Computed values

formula & system & functional & remark & result \\
\hline
reaction Ru(CH3C(O)CC(CH3)O)(acac)* → Ru(acac)* + CH3C(O)CC(CH3)O* on Al-terminated RuAl(100) & acac: acetylacetonate & harmonic transition-state theory on RPBE//rev-vdW-DF2 & the barrier may be far too high, as the path may not begin at the reactant's lowest pose & log10 of the forward rate coefficient in s⁻¹ at 200 °C -7.5; log10 of the forward rate coefficient in s⁻¹ at 300 °C -3.6; log10 of the forward rate coefficient in s⁻¹ at 400 °C -0.9; log10 of the backward rate constant in site⁻¹ s⁻¹ at 300 °C and unit coverages -5.0 \\
elementary step SiBrI2* + * → SiBrI* + I* on C54-TiSi2(111) with Si termination & - & harmonic transition-state theory on optB88-vdW//rev-vdW-DF2 & the same calculation in rev-vdW-DF2 missed its lab check on barriers & log10 of the forward rate coefficient in s⁻¹ at 200 °C 11.6; log10 of the forward rate coefficient in s⁻¹ at 300 °C 11.7; log10 of the forward rate coefficient in s⁻¹ at 400 °C 11.8; log10 of the backward rate constant in site⁻¹ s⁻¹ at 300 °C and unit coverages 10.2 \\
SiClI3* dissociation to SiI3* + Cl* on the NiSi(111) surface exposing both Ni and Si & - & harmonic transition-state theory on optB88-vdW//rev-vdW-DF2 & the same calculation in rev-vdW-DF2 missed its lab check on barriers; the path may rise further; a lower path, on which other bonds change too, may exist; only an estimate, as no saddle converged & log10 of the forward rate coefficient in s⁻¹ at 200 °C 8.2; log10 of the forward rate coefficient in s⁻¹ at 300 °C 9.0; log10 of the forward rate coefficient in s⁻¹ at 400 °C 9.5; log10 of the backward rate constant in site⁻¹ s⁻¹ at 300 °C and unit coverages -6.4; base-10 logarithm of the reactive sticking coefficient at 300 °C -1.3 \\
loss of one H atom from adsorbed CHCH(O)CHC to the Ir(111) surface, leaving CCHCH(C)O* and H* & - & harmonic transition-state theory on r²SCAN+rVV10//rev-vdW-DF2 & the same calculation in rev-vdW-DF2 missed its lab check on barriers & log10 of the forward rate coefficient in s⁻¹ at 200 °C 8.8; log10 of the forward rate coefficient in s⁻¹ at 300 °C 9.6; log10 of the forward rate coefficient in s⁻¹ at 400 °C 10.2; log10 of the backward rate constant in site⁻¹ s⁻¹ at 300 °C and unit coverages 7.7 \\
ring opening of adsorbed cyclo[CCCH(O)CHCH] to CCHCHCH(C)O* on Ru(10-11) & - & harmonic transition-state theory on rev-vdW-DF2 & this method missed its lab check on barriers; the saddle has no imaginary mode on a rigid slab; DFT didn't follow the whole path & log10 of the forward rate coefficient in s⁻¹ at 200 °C 10.2; log10 of the forward rate coefficient in s⁻¹ at 300 °C 10.8; log10 of the forward rate coefficient in s⁻¹ at 400 °C 11.3; lg(k_rev/s⁻¹) at 300 °C 3.0 \\
CH3CH2CH3* dissociation to CH3CH2CH2* + H* on the CoAl(110) surface exposing both Al and Co & - & harmonic transition-state theory on optB88-vdW//rev-vdW-DF2 & the same calculation in rev-vdW-DF2 missed its lab check on barriers & log10 of the forward rate coefficient in s⁻¹ at 200 °C 5.5; log10 of the forward rate coefficient in s⁻¹ at 300 °C 6.6; log10 of the forward rate coefficient in s⁻¹ at 400 °C 7.4; log10 of the backward rate constant in site⁻¹ s⁻¹ at 300 °C and unit coverages 5.8; base-10 logarithm of the reactive sticking coefficient at 300 °C -5.2 \\
reaction Al(dmap)* → Al* + dmap* on Al-terminated θ-CuAl2(001) & dmap: 1-dimethylamino-2-propoxide & harmonic transition-state theory on rev-vdW-DF2 & this method missed its lab check on barriers; DFT didn't follow the whole path & log10 of the forward rate coefficient in s⁻¹ at 200 °C 1.6; log10 of the forward rate coefficient in s⁻¹ at 300 °C 3.5; log10 of the forward rate coefficient in s⁻¹ at 400 °C 4.8; log10 of the backward rate constant in site⁻¹ s⁻¹ at 300 °C and unit coverages 1.7 \\
SiH2I2* → SiHI2* + H* step on the Si-terminated RhSi(011) slab (MnP prototype, axes b < a < c) & - & harmonic transition-state theory on r²SCAN+rVV10//rev-vdW-DF2 & the same calculation in rev-vdW-DF2 missed its lab check on barriers; it probably has a faster way to split; the saddle is mainly another motion than the bond's breaking & log10 of the forward rate coefficient in s⁻¹ at 200 °C 11.9; log10 of the forward rate coefficient in s⁻¹ at 300 °C 12.0; log10 of the forward rate coefficient in s⁻¹ at 400 °C 12.1; log10 of the backward rate constant in site⁻¹ s⁻¹ at 300 °C and unit coverages -1.2; base-10 logarithm of the reactive sticking coefficient at 300 °C 0.0 \\
the reaction Al(C2H5)3F* → Al(C2H5)2F* + C2H5* on Al-terminated Al3Ta(110) & - & harmonic transition-state theory on rev-vdW-DF2 & this method missed its lab check on barriers & log10 of the forward rate coefficient in s⁻¹ at 200 °C 7.3; log10 of the forward rate coefficient in s⁻¹ at 300 °C 8.4; log10 of the forward rate coefficient in s⁻¹ at 400 °C 9.1; log10 of the backward rate constant in site⁻¹ s⁻¹ at 300 °C and unit coverages 4.9 \\
reaction Mo((CH3)3CN)2(N(CH3)2)2* → Mo(CH3C(CH2)(CH3)N)((CH3)3CN)(N(CH3)2)2* + H* on Si-terminated Mo3Si(110) & - & harmonic transition-state theory on optB88-vdW//rev-vdW-DF2 & the same calculation in rev-vdW-DF2 missed its lab check on barriers & log10 of the forward rate coefficient in s⁻¹ at 200 °C -3.2; log10 of the forward rate coefficient in s⁻¹ at 300 °C -0.3; log10 of the forward rate coefficient in s⁻¹ at 400 °C 1.7; log10 of the backward rate constant in site⁻¹ s⁻¹ at 300 °C and unit coverages -1.0; base-10 logarithm of the reactive sticking coefficient at 300 °C 0.0 \\
CHC(O)CHC* → CCHCO* + CH* on Mo(110) & - & harmonic transition-state theory on RPBE//rev-vdW-DF2 & - & log10 of the forward rate coefficient in s⁻¹ at 200 °C 8.0; log10 of the forward rate coefficient in s⁻¹ at 300 °C 8.9; log10 of the forward rate coefficient in s⁻¹ at 400 °C 9.6; log10 of the backward rate constant in site⁻¹ s⁻¹ at 300 °C and unit coverages 1.9 \\
*CH3 + *O → *CH2 + *OH on Rh(111) & - & harmonic transition-state theory on optB88-vdW//rev-vdW-DF2 & the same calculation in rev-vdW-DF2 missed its lab check on barriers & log10 of the forward rate constant in site⁻¹ s⁻¹ at 200 °C and unit coverages -0.3; log10 of the forward rate constant in site⁻¹ s⁻¹ at 300 °C and unit coverages 2.0; log10 of the forward rate constant in site⁻¹ s⁻¹ at 400 °C and unit coverages 3.7; log10 of the backward rate constant in site⁻¹ s⁻¹ at 300 °C and unit coverages 2.9 \\
surface reaction Ta(NH2)I4(a) → Ta(NH)I4(a) + H(a) on the N termination of ε-TaN(10-11) & - & harmonic transition-state theory on optB88-vdW//rev-vdW-DF2 & the same calculation in rev-vdW-DF2 missed its lab check on barriers; the barrier may be far too high, as the path may not begin at the reactant's lowest pose & log10 of the forward rate coefficient in s⁻¹ at 200 °C 2.6; log10 of the forward rate coefficient in s⁻¹ at 300 °C 4.4; log10 of the forward rate coefficient in s⁻¹ at 400 °C 5.6; log10 of the backward rate constant in site⁻¹ s⁻¹ at 300 °C and unit coverages -5.5 \\
MoO2Cl* dissociation to MoOCl* and O* on the Mo/N termination of β-Mo2N(001) & - & harmonic transition-state theory on optB88-vdW//rev-vdW-DF2 & the same calculation in rev-vdW-DF2 missed its lab check on barriers & log10 of the forward rate coefficient in s⁻¹ at 200 °C 3.0; log10 of the forward rate coefficient in s⁻¹ at 300 °C 4.8; log10 of the forward rate coefficient in s⁻¹ at 400 °C 6.0; log10 of the backward rate constant in site⁻¹ s⁻¹ at 300 °C and unit coverages 6.6 \\
the reaction Ni(acac)* + O* → Ni(CH3C(O)CHC(CH2)O)* + OH* on Ni(111) & acac: acetylacetonate & harmonic transition-state theory on RPBE//rev-vdW-DF2 & the barrier may be too low, as DFT didn't follow the whole path & log10 of the forward rate constant in site⁻¹ s⁻¹ at 200 °C and unit coverages -3.3; log10 of the forward rate constant in site⁻¹ s⁻¹ at 300 °C and unit coverages -0.7; log10 of the forward rate constant in site⁻¹ s⁻¹ at 400 °C and unit coverages 1.1; log10 of the backward rate constant in site⁻¹ s⁻¹ at 300 °C and unit coverages 6.5 \\
reaction CH3C(CH2)C(CH3)CH3* → dmbd* + H* on Ru/Si-terminated CsCl-type RuSi(110) & dmbd: 2,3-dimethylbutadiene & harmonic transition-state theory on optB88-vdW//rev-vdW-DF2 & the same calculation in rev-vdW-DF2 missed its lab check on barriers & log10 of the forward rate coefficient in s⁻¹ at 200 °C 7.4; log10 of the forward rate coefficient in s⁻¹ at 300 °C 8.4; log10 of the forward rate coefficient in s⁻¹ at 400 °C 9.2; log10 of the backward rate constant in site⁻¹ s⁻¹ at 300 °C and unit coverages 8.2 \\
reaction Al(CH3CH(CH2)CH3)2(iPr-amd)* → Al(CH3CH(CH2)CH3)2* + iPr-amd* on Al/Ni-terminated NiAl(110) & iPr-amd: N,N'-diisopropylacetamidinate & harmonic transition-state theory on RPBE//rev-vdW-DF2 & a much lower path may exist; only an estimate, as no saddle converged; the reactant is unbound in this method, so this means little & log10 of the forward rate coefficient in s⁻¹ at 200 °C -16.7; log10 of the forward rate coefficient in s⁻¹ at 300 °C -11.8; log10 of the forward rate coefficient in s⁻¹ at 400 °C -8.4 \\
cleavage of iodine from surface-bound SiH2I, with SiH2 and I both staying adsorbed, on tetragonal WSi2(112) terminated by silicon & - & harmonic transition-state theory on optB88-vdW//rev-vdW-DF2 & the same calculation in rev-vdW-DF2 missed its lab check on barriers; no saddle, as the path falls straight to the products & log10 of the forward rate coefficient in s⁻¹ at 200 °C 10.0; log10 of the forward rate coefficient in s⁻¹ at 300 °C 10.3; log10 of the forward rate coefficient in s⁻¹ at 400 °C 10.6; log10 of the backward rate constant in site⁻¹ s⁻¹ at 300 °C and unit coverages 6.3 \\
Ti(NH)I3* + H* → Ti(NH)I2* + HI* on TiN(100) (N/Ti termination) & - & harmonic transition-state theory on RPBE//rev-vdW-DF2 & only an estimate, as no saddle converged & log10 of the forward rate constant in site⁻¹ s⁻¹ at 200 °C and unit coverages -2.5; log10 of the forward rate constant in site⁻¹ s⁻¹ at 300 °C and unit coverages 0.2; log10 of the forward rate constant in site⁻¹ s⁻¹ at 400 °C and unit coverages 2.2; log10 of the backward rate constant in site⁻¹ s⁻¹ at 300 °C and unit coverages 10.6 \\
SiF2CH3* → SiFCH3* + F* on the Si-terminated CoSi2(111) surface & - & harmonic transition-state theory on r²SCAN+rVV10//rev-vdW-DF2 & the same calculation in rev-vdW-DF2 missed its lab check on barriers & log10 of the forward rate coefficient in s⁻¹ at 200 °C 7.4; log10 of the forward rate coefficient in s⁻¹ at 300 °C 8.3; log10 of the forward rate coefficient in s⁻¹ at 400 °C 8.9; log10 of the backward rate constant in site⁻¹ s⁻¹ at 300 °C and unit coverages 10.4 \\
decomposition of adsorbed SiClN(C(CH3)(NCH3))(CH3) to adsorbed N,N'-dimethylacetamidinate and adsorbed SiCl over Si-terminated NiSi2(111) & Me-amd: N,N'-dimethylacetamidinate & harmonic transition-state theory on RPBE//rev-vdW-DF2 & - & log10 of the forward rate coefficient in s⁻¹ at 200 °C 4.2; log10 of the forward rate coefficient in s⁻¹ at 300 °C 5.8; log10 of the forward rate coefficient in s⁻¹ at 400 °C 6.9; log10 of the backward rate constant in site⁻¹ s⁻¹ at 300 °C and unit coverages 4.6 \\
surface reaction CH3NCH* → CH3NC* + H* on the Al-terminated γ-TiAl(110) surface & - & harmonic transition-state theory on r²SCAN+rVV10//rev-vdW-DF2 & the same calculation in rev-vdW-DF2 missed its lab check on barriers; the slab's lower magnetic state isn't used & log10 of the forward rate coefficient in s⁻¹ at 200 °C 11.7; log10 of the forward rate coefficient in s⁻¹ at 300 °C 12.0; log10 of the forward rate coefficient in s⁻¹ at 400 °C 12.2; log10 of the backward rate constant in site⁻¹ s⁻¹ at 300 °C and unit coverages 7.0 \\
the reaction TaF5* + H* → TaF4* + HF* on Si-terminated TaSi2(10-12) & - & harmonic transition-state theory on optB88-vdW//rev-vdW-DF2 & the same calculation in rev-vdW-DF2 missed its lab check on barriers; the barrier may be too low, as DFT didn't follow the whole path & log10 of the forward rate constant in site⁻¹ s⁻¹ at 200 °C and unit coverages -5.5; log10 of the forward rate constant in site⁻¹ s⁻¹ at 300 °C and unit coverages -2.2; log10 of the forward rate constant in site⁻¹ s⁻¹ at 400 °C and unit coverages 0.1; log10 of the backward rate constant in site⁻¹ s⁻¹ at 300 °C and unit coverages 6.3 \\
the reaction CH3C* → CH2C* + H* on Al/Rh-terminated RhAl(110) & - & harmonic transition-state theory on rev-vdW-DF2 & this method missed its lab check on barriers & log10 of the forward rate coefficient in s⁻¹ at 200 °C 6.2; log10 of the forward rate coefficient in s⁻¹ at 300 °C 7.1; log10 of the forward rate coefficient in s⁻¹ at 400 °C 7.8; log10 of the backward rate constant in site⁻¹ s⁻¹ at 300 °C and unit coverages 6.9 \\
the reaction SiCl3I* → SiCl2I* + Cl* on Si-terminated tetragonal MoSi2(112) & - & harmonic transition-state theory on rev-vdW-DF2 & this method missed its lab check on barriers & log10 of the forward rate coefficient in s⁻¹ at 200 °C 7.1; log10 of the forward rate coefficient in s⁻¹ at 300 °C 8.2; log10 of the forward rate coefficient in s⁻¹ at 400 °C 8.9; log10 of the backward rate constant in site⁻¹ s⁻¹ at 300 °C and unit coverages -5.2; base-10 logarithm of the reactive sticking coefficient at 300 °C -4.4 \\
dissociation of adsorbed cyclo[CH(SiI2)CHCHCHCH] into adsorbed Cp and SiI2 on the Si-terminated TiSi(210) surface (lattice parameters b < c < a) & - & harmonic transition-state theory on optB88-vdW//rev-vdW-DF2 & the same calculation in rev-vdW-DF2 missed its lab check on barriers; close to its periodic image, so may depend on the cell's size; the saddle is mainly another motion than the bond's breaking; further bonds break past the saddle & log10 of the forward rate coefficient in s⁻¹ at 200 °C 11.3; log10 of the forward rate coefficient in s⁻¹ at 300 °C 11.6; log10 of the forward rate coefficient in s⁻¹ at 400 °C 11.8 \\
acac_ad + HCOOH_ad → Hacac_ad + HCOO_ad on the (111) surface of Cu & Hacac: acetylacetone (enol), acac: acetylacetonate & harmonic transition-state theory on RPBE//rev-vdW-DF2 & no saddle, as the path falls straight to the products & log10 of the forward rate constant in site⁻¹ s⁻¹ at 200 °C and unit coverages 9.4; log10 of the forward rate constant in site⁻¹ s⁻¹ at 300 °C and unit coverages 9.7; log10 of the forward rate constant in site⁻¹ s⁻¹ at 400 °C and unit coverages 10.0; log10 of the backward rate constant in site⁻¹ s⁻¹ at 300 °C and unit coverages 4.7 \\
SiH2I* dissociation to SiHI* + H* on Si-terminated IrSi(011) (cell axes ordered b < a < c) & - & harmonic transition-state theory on RPBE//rev-vdW-DF2 & - & log10 of the forward rate coefficient in s⁻¹ at 200 °C 11.2; log10 of the forward rate coefficient in s⁻¹ at 300 °C 11.6; log10 of the forward rate coefficient in s⁻¹ at 400 °C 11.8; log10 of the backward rate constant in site⁻¹ s⁻¹ at 300 °C and unit coverages 9.5 \\
the reaction Sc(acac)* → Sc* + acac* on Sc/Si-terminated ScSi(010) (axes c < a < b) & acac: acetylacetonate & harmonic transition-state theory on RPBE//rev-vdW-DF2 & the program warned about an electronic state & log10 of the forward rate coefficient in s⁻¹ at 200 °C -12.6; log10 of the forward rate coefficient in s⁻¹ at 300 °C -8.0; log10 of the forward rate coefficient in s⁻¹ at 400 °C -4.7; log10 of the backward rate constant in site⁻¹ s⁻¹ at 300 °C and unit coverages 13.1 \\